First-principles data

With TASK, we obtain for a 2D sheet of ordered WSe1.5Te0.5 (P2/m) (layer count 1) a directionally averaged hole effective mass (harmonic mean) of 0.416 m_e. With PBEsol+DMFT, we obtain for Sb-site vanadium in chalcostibite CuSbS2 (1/8 substitution) a maximum dynamically screened moment of a d shell in the paramagnetic state of 2.673 Bohr magnetons and a largest instantaneous d-electron local moment of 2.933 Bohr magnetons. With MACE-MPA-0 (machine-learned potential), we obtain for Bi substituting for Te in Ag2ZnSnS3Te (P1) (1 in 5) a ΔE_sub of 0.94 eV. With r2SCAN+rVV10, we obtain for Al4Si4Te3Se (Pm) an enthalpy of formation of -0.36 eV/atom. With BEEF-vdW, we obtain for a neutral Al-on-Pt antisite in Ti2PtAl3 (P63/mmc) (36-site supercell) (remark: doubtful) a total spin moment per cell of 5.163 Bohr magnetons. Calculations on a neutral Si-site vacancy in Mn3Si (Fm-3m) (32-site supercell) with r²SCAN yield a spin polarization near the Fermi level of 25.02 %, a total spin moment per cell of 50.79 Bohr magnetons and a maximum local spin moment of 2.915 Bohr magnetons. Calculations on TaNbMoP3(010) surface (Cm) (6.5-Å-thick slab) with HSE03+SOC (remark: doubtful: it includes the strain energy of another functional's geometry) yield an E_surf of 2.60 J m⁻². With GGA-PBEsol, we obtain for Co5Si3 (Cmmm) a density of 7.675 g/cm^3, a mean nearest-neighbour (NN) spacing of 2.326 angstrom, an a of 6.307 angstrom, a lattice parameter b of 7.254 angstrom, a lattice parameter c of 3.584 angstrom and an average distance from Co to its 8 nearest neighbors of 2.402 angstrom. With GGA-PBEsol, we obtain for a neutral Fe-on-Ga antisite in Fe3Ga (Pm-3n) (32-site supercell) a D(E) averaged from about 0.4 eV below to about 0.4 eV above E_F of 0.755 states/eV per atom, a spin polarization near the Fermi level of -5.42 %, a total spin moment per cell of 54.46 Bohr magnetons and a maximum local spin moment of 2.266 Bohr magnetons. Calculations on MgAgCu2(100) surface (I-4m2) (9.6-Å-thick slab) with GGA-PBEsol yield an E_surf of 1.32 J m⁻². With r²SCAN, we obtain for Ti-site W in Ti2PtNiCu2Al2 (P-4m2) (1/8 substitution) a ΔE_sub of 2.10 eV. Calculations on Au-site In in Mg2PdAu4Zn (P4/mmm) (1/16 substitution) with GGA-PBEsol yield a ΔE_sub of 0.32 eV. Calculations on the (001) surface of BaLa2SnO6 (P21/c) (17.4 Å film) with HSE yield an E_surf of 1.15 J m⁻². With r²SCAN, we obtain for In2BP3(100) surface (I-4m2) (7.5-Å-thick slab) an electron affinity of 4.60 eV. With BLYP, we obtain for ordered Hf2.5Zr0.5Cu5 (I4mm) (remark: doubtful: it includes the strain energy of another functional's geometry) a ΔE_mix vs. P4/mmm Zr3Cu5 and P4/mmm Hf3Cu5 of -1.534 meV per atom. With GGA-PBEsol, we obtain for Pd2AuSn4 (R-3m) a volume of 21.6 Å^3/atom. Calculations on ScAu2Al(110) surface (Fm-3m) (9.2-Å-thick slab) with GGA-PBEsol yield a workfunction of 4.12 eV. Calculations on the (001) surface of TaAl (I41/amd) (10.7 Å film) with HSE yield a D(E) averaged from about 0.2 eV below to about 0.2 eV above E_F of 0.425 states/eV per atom. With GGA-PBEsol, we obtain for Ag9Cu(110) surface (P4/m) (9.0-Å-thick slab) (remark: doubtful: the cell, or its vacuum, may be too small for this result) a workfunction of 4.36 eV. With v2-sregTM, we obtain for Ti2ZnO(001) surface (Cmcm) (8.2-Å-thick slab) a D(E) averaged from about 0.2 eV below to about 0.2 eV above E_F of 0.670 states/eV per atom. Calculations on Au-site Ga in BaAu4Bi (F-43m) (1/16 substitution) with GGA-PBEsol yield a D(E) averaged from about 0.4 eV below to about 0.4 eV above E_F of 0.268 states/eV per atom. With r²SCAN, we obtain for Mn-site Ag (next to 12 Ni) in Mn2CoNi5 (P4/mmm) (1/8 substitution) a D(E) averaged from about 0.4 eV below to about 0.4 eV above E_F of 0.709 states/eV per atom, a spin polarization near the Fermi level of -48.59 %, a total spin moment per cell of 46.12 Bohr magnetons and a maximum local spin moment of 3.660 Bohr magnetons. Calculations on Pd2Te3(10-11) surface (R-3c) (11.5-Å-thick slab) with GGA-PBEsol yield a mean nearest-neighbour (NN) spacing of 2.612 angstrom, a vertical distance between the film's topmost and bottommost nuclei of 9.823 angstrom and a minimum nearest-neighbour distance of 2.569 angstrom. With r²SCAN, we obtain for Y2SnN(11-20) surface (P63/mmc) (8.7-Å-thick slab) a D(E) averaged from about 0.2 eV below to about 0.2 eV above E_F of 0.556 states/eV per atom. With sX-LDA, we obtain for Rb2PtH6(110) surface (Fm-3m) (11.9-Å-thick slab) an electron affinity of 1.74 eV. Calculations on the (111) surface of Sc2Rh6B (Fm-3m) (4.6 Å film) with r2SCAN+SOC yield a D(E) averaged from about 0.2 eV below to about 0.2 eV above E_F of 1.024 states/eV per atom. With r²SCAN, we obtain for Ru6Pt(0001) surface (R-3m) (15.4-Å-thick slab) a workfunction of 5.07 eV. With GGA-PBEsol, we obtain for Hf2N2O (P21/m) a volume of 12.2 Å^3/atom. Calculations on a neutral Hg-site vacancy (site 1 of 3) in MgHg3ZnTe5 (Cm) (30-atom cell, chemical potentials of the pure elements) with r²SCAN yield a defect formation enthalpy ΔH_f of 1.61 eV. Calculations on a neutral C-site vacancy in Ta4SnC2As (P-6m2) (32-atom cell, chemical potentials of the pure elements) with r2SCAN+SOC yield a defect formation enthalpy ΔH_f of 1.75 eV. With PBEsol+DMFT, we obtain for CdNiF4 (Cmmm) a maximum dynamically screened moment of a d shell in the paramagnetic state of 1.938 Bohr magnetons and a largest instantaneous d-electron local moment of 1.954 Bohr magnetons. Calculations on S substituting for O (6-fold site) in Ca6PtO8 (Fm-3m) (1 in 32) with SevenNet-0 (machine-learned potential) yield a ΔE_sub of 3.86 eV.